DFT results

| Compound | Theory | Remark | Segregation energy relative to the most stable site in bulk W (negative = favourable) [eV] |
|---|---|---|---|
| C diffusion along the symmetrical [1-10] tilt boundary (Σ = 3, (112) boundary plane) in body-centred cubic W | PBEsol | the same calculation in r2SCAN missed its lab check | -1.67 |